Simulation summary

Task: estimate the r2SCAN+D4 result for AgBr4Cs5 (I4/mmm).
Answer: average electron effective mass 0.45 m_0

Q: What does DFT (r2SCAN) give for Ba3GeSe5 (I4/mcm)?
A: The average electron effective mass is 0.56 m_0.